DFT results

r2SCAN+rVV10 predicts that the reaction Si-H* + ZnEt2 → Si-ZnEt* + C2H6 (ligand exchange on a hydrogen-ended surface) on H-terminated Si₀.₅Ge₀.₅(100)-(2×1) with one H per dimer atom (surface cell area 1.22 nm²) (remark: one random arrangement of the alloy) has a zero-point correction to the activation barrier (from the adsorbed state) of -0.05 eV, a zero-point correction to the transition-state energy (relative to the separated reactants) of -0.03 eV, a zero-point correction to the adsorption energy before reaction of 0.01 eV and a zero-point correction to the reaction energy (from the separated reactants to the separated products) of 0.08 eV.
PBE0-D3(BJ)//ωB97X-D3(BJ) gives the gas-phase dissociation SiCl4(NHMe2) → SiCl3(NHMe2) + Cl (remark: not checked against measurements) a bond dissociation energy at 0 K of 4.09 eV.
ωB97M-V//ωB97X-D3(BJ) predicts that the gas-phase dissociative electron attachment e⁻ + Si(OH)(OMe)2 → Si(OH)(OMe) + OCH3⁻ (remark: not checked against measurements) has a thermochemical threshold energy at 0 K of 1.15 eV.
rev-vdW-DF2 gives C₂H₄ on Ir(111) with 3.9 preadsorbed CH₃C per nm² (1.03 nm² surface supercell) a net Bader charge on the adsorbate of -0.18 e, a work function change on adsorption of -0.13 eV and a highest harmonic wavenumber of the adsorbate of 3024 cm-1.
HSE06 at r2SCAN's lattice gives Hf on Al's site next to Si on Al's site in theta-Al2O3 (C2/m) (charge -1, Cs symmetry, atom: the defect's Si, with 4 O as neighbours) a single-atom (Einstein) wavenumber (stiffest axis, with all other atoms held) of 527 cm-1.
harmonic transition-state theory on RPBE//rev-vdW-DF2 predicts that the reaction Mo((CH3)3CN)2Cl2* → Mo((CH3)3CN)Cl2* + (CH3)3CN* on Mo(110) (remark: the barrier may be far too high, as the path may not begin at the reactant's lowest pose; it probably has a faster way to split; further bonds break past the saddle) has a log10 of the forward rate constant in s⁻¹ (200 °C) of 3.7, a log10 of the forward rate constant in s⁻¹ (300 °C) of 5.1, a log10 of the forward rate constant in s⁻¹ (400 °C) of 6.0 and a log10 of the reaction probability per collision from the gas (300 °C) of 0.0.
RPBE on rescaled rev-vdW-DF2 geometries predicts that Zn_Si in ScSi(010) (Sc-terminated, site depth 2.1 Å) (axes c < a < b) (remark: the same calculation in rev-vdW-DF2 missed its lab check on pure metals; run without spin, though it may be magnetic; reference state: run without spin, though it may be magnetic) has a segregation energy (from the like site 5.4 Å deep, negative if this site is favored) of -0.14 eV.
r2SCAN predicts that a Ga atom (bonded to 4 O; 3.54 Å from the defect) at an O vacancy (charge 0; the missing O was bonded to 3 In; nearest metals In at 1.7 Å, In at 2.1 Å, In at 2.4 Å, Ga at 2.9 Å and Ga at 3.5 Å) in amorphous InGaZnO₄ quenched at 3 K/ps (remark: such values missed their lab check; a learned potential made the glass; the sign means little, as η is near 1) has a quadrupole coupling C_Q of ⁷¹Ga of 22.0 MHz and a field-gradient asymmetry η of 0.96.
PBEsol predicts that wurtzite Al0.67Sc0.33N with Y on 8.33% of the cation sites ((0001) film at -2% biaxial strain, one quasi-random Al28Sc16Y4N48 cell, single domain) (remark: not checked against measurements) has an elastic constant C11 of 272 GPa, an elastic constant C12 of 153 GPa, an elastic constant C13 of 130 GPa, an elastic constant C33 of 215 GPa and an elastic constant C44 of 76 GPa.
LC-ωPBE gives silicon dangling bond with two Si neighbors and one O neighbor, near the interface between Si(001) and SiO₂ (1.2 Å into the Si from interface 1, total charge 0, reaction: Si• + HF → Si-F + H) (remark: one path at one site in one model; the released atom ends up bonded, not free; not checked against measurements) a forward barrier of 1.14 eV, a reverse barrier of 2.14 eV and a reaction energy (final less initial state) of -1.00 eV.
CCSD(T)//PBE0-D3(BJ) gives the gas-phase reaction CrCp2 + NH3 → CrCp(NH2) + CpH (remark: not checked against measurements; a ground state's spin is unsure; the program warned about an electronic state; the products need a change of spin; the barrier from the reactants' complex may be much higher) an activation enthalpy at 298 K (one step, from separated reactants) of 119.4 kJ/mol.
PBEsol predicts that an O vacancy in a stack of monoclinic HfO2(010) between Pt(111) electrodes (2.1 Å from the electrode's outer plane at interface 1, at a site bonded to 2 Hf + 1 Pt, 9.4×10¹³ per cm²) (remark: one site in one model; only its sign was checked against measurements) has a shift of the electron barrier (positive if the effective work function rises) of -0.21 eV.
PBEsol gives diffusion of the Ni self-interstitial along the coincidence interface of NiAl(110) with bcc Ta(110) (heterointerface cell of 2:3 surface cells at 0°, Ta lattice strained to fit by 0.1% and 0.1%) (remark: the same calculation in r2SCAN missed its lab check; an idealized interface; a path might leave an antisite behind; may depend on the cell's width) a migration barrier (along [1-10]) of 2.13 eV, a migration barrier in the easiest direction minus the bulk's of 0.20 eV and a migration barrier in the easiest direction minus the bulk's, plus the segregation energy of -2.95 eV.
PBEsol gives Al at the Σ9 (111)/(-1-15)[1-10] asymmetric tilt grain boundary in fcc Cu (1.0 solute atoms/nm²) (remark: the same calculation in r2SCAN missed its lab check; a lower structure may exist) a segregation energy from its most stable site in bulk Cu (negative if bound) (most stable site) of -0.18 eV.
rev-vdW-DF2 gives the reaction SiFI* → SiF* + I* on Si-terminated NiSi2(111) (remark: this method missed its lab check; no saddle, as the path falls straight to the products; the top lies below the separated reactants or products) an energy of the proposed path's top above the adsorbed reactant of -0.04 eV.
r2SCAN+rVV10 predicts that dimethylaluminum chloride (DMAC) adsorbed on H-terminated Si(111) with one H per outermost Si atom (adsorbed as the whole molecule, 0.87 per square nanometre) has a net Bader charge on the adsorbate of 0.00 e and a vacuum level shift on adsorption of 0.38 eV.
HSE06 on r2SCAN geometries predicts that a Zn atom (with a share of the trapped electrons; neighbours O at 1.92 and 2.00 Å; nearest metal Ga at 2.34 Å; 4.21 Å from the defect) at an O vacancy holding one H (charge -1; as H on metal; the missing O was bonded to 2 Ga and 1 Zn; nearest metals Ga at 1.7 Å, Zn at 1.8 Å, Ga at 2.5 Å, Zn at 3.1 Å and Zn at 3.3 Å) in Ga-Zn-O in the amorphous phase (Ga:Zn at. ratio 1:5) (remark: such values missed their lab check; a learned potential made the glass; metals trap two of the electrons, and in HSE06 such forms are almost never as stable as charge +1) has a quadrupole coupling C_Q of ⁶⁷Zn of 47.9 MHz and a field-gradient asymmetry η of 0.34.
r2SCAN+rVV10 gives bis(ethylcyclopentadienyl)ruthenium adsorbed on a full inhibitor layer of ethanol (bound by EtOH + OH* → C2H5O* + H2O; 4.7 per nm²), less one molecule per cell, on amorphous Ta₂O₅ with 4.7×10¹⁴ OH/cm² (1.27 nm² surface unit cell) (remark: not checked against measurements; one patch of a glass that a learned potential made; the slab has a lower form) a molecular adsorption energy (negative if bound) of -0.86 eV.
PBEsol on r2SCAN geometries predicts that slip by 1/3[-12-10] on (10-10) in Os (P63/mmc) (under 3% compressive strain along the plane's normal, counting the work against that constant stress) (remark: not checked against measurements) has a unstable stacking fault energy (relaxed only along the normal) of 2156 mJ/m².
ωB97X-D3(BJ) gives gaseous Hf(NH2)(NMe2)2⁻ (singlet, anion of: amidobis(dimethylamido)hafnium) a shortest Hf-N distance (center to ligand) of 2.077 Å, a longest Hf-N distance (center to ligand) of 2.083 Å, a smallest N-Hf-N angle of 113 degrees and a largest N-Hf-N angle of 124 degrees.
r2SCAN gives wz-GaN with a cation-site Sc concentration of 33.3% ((0001) film, equibiaxial strain -3%, one SQS realization, cell contents Ga₃₂Sc₁₆N₄₈) (remark: not checked against measurements) a static permittivity perpendicular to c (at fixed strain) of 10.27 and a static permittivity along c (at fixed strain) of 11.79.
PBEsol on HSE06 geometries gives a vacant Si site (Va(Si)) in 4H-SiC (polytype: 4H, defect charge: -1, total spin: 3/2, Si site: hexagonal, approx. defect point group: C3v) (remark: such values missed their lab check; not corrected for spin contamination; values under 150 MHz may be the supercell's) a zero-field splitting D (spin-spin part only) of 25 MHz and a size of the zero-field splitting E (spin-spin part only) of 0.00 MHz.
HSE06 ΔSCF on r2SCAN+rVV10 geometries predicts that a surface O atom (bonded to H and Si, and to Hf of the adsorbate; level with the adsorbate-free surface's top heavy atom) beside the adsorbed product of the step O-HfCl3* + tBuOH → O-HfCl2(OtBu)* + HCl (earlier: HfCl4 binds at O-H and loses Cl as HCl) on α-cristobalite SiO2(101) with 4.9 single silanols per nm² (coverage 0.61 per nm²) (remark: its lab check passed, but had no case like this; the product may have lower forms) has a core-level O 1s binding energy (from the vacuum level of the adsorbate-free surface, calibrated to one measured line) of 539.36 eV and a core-level O 1s binding-energy shift (relative to the substrate's own line) of 1.41 eV.
RPBE//rev-vdW-DF2 gives the reaction RuCp2(g) + 20 N2O(g) → Ru(s) + 10 CO2(g) + 5 H2(g) + 20 N2(g) (remark: this method missed its lab check, putting depositions too far uphill) an electronic reaction energy of -47.92 eV, a reaction free energy with each gas at 1 bar (200 °C) of -59.13 eV, a reaction free energy with each gas at 1 bar (300 °C) of -61.11 eV and a reaction free energy with each gas at 1 bar (400 °C) of -63.14 eV.
r2SCAN-D4//ωB97X-D3(BJ) gives gaseous RuOCl (name: chlorooxoruthenium) (remark: not checked against measurements) an anion vertical detachment energy of 2.86 eV.
RPBE-D3//r2SCAN+rVV10 predicts that SiH2(NHtBu)2 adsorbed on bare monoclinic HfO2(-111) (coverage 0.76 per nm², reacted: split into SiC4H12N (on Hf and O) and C4H10N (on Hf), 1 Si-N bond opened) (remark: not checked against measurements; other products may be lower) has a reactive adsorption energy from the gas (negative if exothermic) of -2.18 eV.
r2SCAN gives O-deficient t-Hf₀.₇₅Zr₀.₂₅O₂ (P42/nmc) with 4.69% of O sites vacant and uncompensated (fully relaxed, single Hf₂₄Zr₈O₆₁ SQS) (remark: the same calculation in r2SCAN+rVV10 missed its lab check) an energy relative to the polar Pca21 phase of 54.8 meV per formula unit.
rev-vdW-DF2 with HSE06 band edges predicts that an interstitial Cl atom (Clᵢ) in cuprite Cu₂O (each chemical potential set to the energy per atom of the pure element) (remark: a lower state may be missing; not checked against measurements) has a formation energy with Fermi level in mid gap of 0.80 eV and a most stable charge with Fermi level in mid gap of 0.00 e.
r2SCAN+rVV10 predicts that Hf₀.₅Zr₀.₅O₂:Cd (Pca2₁, 9.38% cation-site substitution, 4.69% of O sites vacant for charge balance) (fully relaxed, single Zr₁₅Hf₁₄Cd₃O₆₁ SQS) (remark: the polar phase is strongly distorted; a more distorted form of the stress-free polar phase is lower) has a mean Bader charge of Cd of 1.35 e, a mean Bader charge of Hf of 2.72 e, a mean Bader charge of Zr of 2.68 e and a mean Bader charge of O of -1.35 e.
HSE06 (partly with r2SCAN force constants) + T-matrix and Boltzmann transport predicts that a Cl-for-P substitution (Cl(P)) in B3 AlP (q = +2, no scattering by free electrons or holes) (remark: the same calculation in r2SCAN missed its lab check on dopants that give free carriers; the defect's scattering is probably a little low) has a lattice thermal conductivity at 300 K (1e17 defects/cm³) of 105 W/(m K), a lattice thermal conductivity at 300 K (1e18 defects/cm³) of 101 W/(m K), a lattice thermal conductivity at 300 K (1e19 defects/cm³) of 86.2 W/(m K), a lattice thermal conductivity at 300 K (1e20 defects/cm³) of 50.4 W/(m K) and a lattice thermal conductivity at 300 K (1e21 defects/cm³) of 17.4 W/(m K).
r2SCAN predicts that an interstitial Al atom (Alᵢ) in cubic Y₂O₃ (Ia3̄) has a distance from the Al atom to its nearest neighbour, O (charge +3) of 1.75 Å.
optB88-vdW//rev-vdW-DF2 predicts that the reaction Al(N(CH3)2)(acac)* → Al(acac)* + N(CH3)2* on Al-terminated RuAl(100) (acac: acetylacetonate) (remark: the same calculation in rev-vdW-DF2 missed its lab check) has an activation barrier from the adsorbed reactant of 1.17 eV.